## α-Ga2O3 (R-3c), interstitial Pt
DD-RSH-CAM results
remark: a lower state may be missing; spin-orbit coupling matters here, and is left out; not converged with the cell's size; less sure for a partly filled d or f shell; a charge may not be stable; an unsure finite-size correction; the carriers may be the host's own; the host's gap may be too wide; the guest may have taken a host atom's site; this method missed its lab check
trap level Et − Ev (4+/5+): 0.11 eV
trap depth Ec − Et (4+/5+): 5.78 eV

## gaseous Ga(NEtMe)3, name: tris(ethylmethylamido)gallium
binary-encounter-Bethe (BEB) theory on G0W0 levels//ωB97X-D3(BJ) results
remark: not checked against measurements
E(σ_max) for electron-impact ionization: 74 eV

## the gas-phase oxidative addition Pt(CH2CHCH2)2 + SiH4 → PtH(CH2CHCH2)2(SiH3)
transition-state theory with Eckart tunneling on CCSD(T)//ωB97X-D3(BJ) results
remark: the same calculation in ωB97M-V missed its lab check on rates; may be far slower at low pressure; its basis overbinds saddles with such heavy atoms, so the barrier is probably too low
log10 rate constant (cm3 molecule-1 s-1, 100 °C, high-P limit): -18.2
log10 rate constant (cm3 molecule-1 s-1, 200 °C, high-P limit): -17.1
log10 rate constant (cm3 molecule-1 s-1, 300 °C, high-P limit): -16.3
log10 rate constant (cm3 molecule-1 s-1, 400 °C, high-P limit): -15.7

## tetragonal ZrSiO4 (#141), nearest-neighbor La_Zr–H_i pair, charge +2, spin 1, about C1 symmetry, nucleus: La with 8 O at 2.32 to 2.48 Å and 1 H at 2.67 Å, part of the defect, 4.73 Å from the atom with the most spin
HSE results
remark: the defect's images may have set the spin's place; the isotropic part lacks core polarization
¹³⁹La A-tensor principal component (smallest in magnitude): 9.82 MHz
intermediate-magnitude principal value of the ¹³⁹La hyperfine tensor: 17.4 MHz
¹³⁹La A-tensor principal component (largest in magnitude): 36.9 MHz

## pristine (110) facet of rutile-type TiO2, C atom (in C6H14N; bonded to H, N and 2 C; one of 2 alike) of the adsorbed product of the step SiH3(NiPr2) → SiH3* + NiPr2*, surface coverage 0.87 nm⁻²
PBEsol ΔSCF on r²SCAN+rVV10 geometries results
remark: not checked against measurements; the product may have lower forms
core-level C 1s binding-energy shift (relative to C bonded to H, N and 2 C in gaseous SiH3(NiPr2)): -0.21 eV

## β-Si3N4(0001) with 6.0 NH2 and 6.0 NH per nm², reaction N-H* + Si3H8 → N-SiH2(SiH3)* + SiH4 (first ligand exchange), 1.50 nm² cell
RPBE//r²SCAN+rVV10 results
remark: r2SCAN+rVV10 missed its lab check on barriers; a higher saddle may lie on the way; the saddle covers only part of the step
Ea (from the adsorbed state): 1.49 eV
transition-state energy relative to the separated reactants: 1.93 eV
reverse barrier from the adsorbed products: 1.71 eV
maximum rise in energy from any state to a later one on the full reaction and desorption profile: 1.93 eV

## SiO2 (P41212), α-cristobalite structure, in tension along [100], other stresses relaxed
GGA-PBEsol results
true axial stress σt under 1% tensile strain: 0.47 GPa
true axial stress σt under 2.5% tensile strain: 1.18 GPa
true axial stress σt under 5% tensile strain: 2.50 GPa
true axial stress σt under 6.2% tensile strain: 3.15 GPa
true axial stress σt under 7.5% tensile strain: 4.43 GPa

## amorphous oxide of In and Ga in the atomic ratio 1:2, In atom (bonded to 6 O; 2.82 Å from the defect) at interstitial H (charge -1; as H on metal; nearest metals Ga at 1.6 Å, Ga at 2.2 Å, Ga at 2.6 Å, In at 2.8 Å and Ga at 3.1 Å)
LAK on r²SCAN geometries results
remark: such values missed their lab check, which had only other elements; a learned potential made the glass; usually not the lowest form at this charge
¹¹⁵In quadrupolar coupling constant C_Q: 135 MHz

## the gas-phase dissociation Ti(OMe)4(NHMe2)⁺ (in loosely held pieces) → Ti(OMe)4 + HNMe2⁺
ωB97M-V//ωB97X-D3(BJ) results
remark: not checked against measurements; DFT may falsely share the charge between the ion's pieces
dissociation energy (T = 0 K): 1.27 eV

## bare RuAl(110) surface, ordered monolayer of the amine C12H27N (R-NH2 → RNH2*, R = dodecyl)
optB88-vdW on rev-vdW-DF2 geometries results
remark: this kind of calculation missed its lab check; r2SCAN+rVV10's magnetism here may be an artefact
most favourable monolayer density in terms of energy per molecule (of 3.19, 3.99 and 5.32): 3.19 molecules/nm²

## the reaction Rh(MeCp)(chd)* + O* → Rh(cyclo[CH2CHCHCHCHCH])(MeCp)* + OH* on Rh(100), chd: 1,3-cyclohexadiene
rev-vdW-DF2 results
remark: this method puts whole depositions too far uphill; an adsorbed state has a lower form, perhaps behind a barrier; a bond is so stretched that an adsorbate may be little more than its pieces
ΔrE for separately adsorbed species: -3.08 eV

## α-Al2O3 (R-3c), Se on O's site, charge +1, spin 1/2, about C2 symmetry, nucleus: Al with 5 O at 1.75 to 2.11 Å and 1 Se at 2.18 Å, 2.18 Å from the atom with the most spin, mean of 2 alike
r²SCAN on HSE06 geometries results
remark: this charge is never the stable one; the isotropic part lacks core polarization
²⁷Al isotropic hyperfine coupling constant: -16.4 MHz
b(²⁷Al) = (A∥ − A_iso)/2: 0.12 MHz

## amorphous GeSe with one added Co atom, Fermi level in the centre of the gap
PBEsol on r²SCAN geometries results
remark: not checked against measurements; a learned potential made the glass; charge or spin leaves the guest in some cells
stable charge state q: 1 e

## the transition state for diffusion of H into the TiN(100) surface, the most weakly bound atom of an adsorbed layer of 9.8 H atoms/nm² (7 per cell), with the others left on the surface, between its most stable site on the surface and that up to 2.15 Å deep
rev-vdW-DF2 results
remark: the saddle leads to a state with another adatom moved
vertical offset of H above the highest atoms of the clean substrate: -0.94 Å
shortest H–Ti distance: 1.76 Å
shortest H–N distance: 2.02 Å
distance from H to its nearest H neighbor in the adlayer: 2.45 Å
H Bader charge: -0.39 e

## hydroxylated (0001) slab of hexagonal La2O3 bearing 10.0 OH per square nanometer of surface, reaction O-La(iPrCp)2* + H2O → O-La(iPrCp)(OH)* + iPrCpH (co-reactant's ligand exchange; following O-H* + La(iPrCp)3 → O-La(iPrCp)2* + iPrCpH; the grafted La is bonded to one O and two OH of the surface), 1.20 nm² supercell
HSE06-D3(BJ)//r²SCAN+rVV10 results
remark: not checked against measurements
adsorption energy before reaction (negative if bound): -0.70 eV
energy of the separated products relative to the separated reactants: 1.23 eV
E(separated products, best site found) − E(separated reactants): 0.61 eV
reaction energy excluding product desorption (separated reactants to adsorbed products): 0.02 eV
desorption energy of the gas-phase product: 1.20 eV

## cubic Ir (#225), surface step with line direction [1-10] on the (110) plane, vicinal (5 5 -1), 9.6 Å terraces, step height 1 ML, no reconstruction, avg. over Ir sites with CN = 7 for r_cut = 3.25 Å
GGA-PBEsol results
outward displacement from the bulk position normal to the vicinal surface: -0.15 Å
average change from bulk in the lengths of bonds to neighboring atoms: -2.4 %
centroid of the occupied d-projected DOS with respect to EF: -2.95 eV